Simulation summary

According to DFT (PBEsol), monoclinic Hf2Nb2C3 in C2/m, #12 has a density of states within about 0.2 eV of the Fermi energy of 0.301 states/eV per atom.

At the hybrid DFT (HSE06) level, tetragonal PtCu5 in P4/mmm, #123 shows a density of states within about 0.2 eV of the Fermi energy of 0.258 states/eV per atom.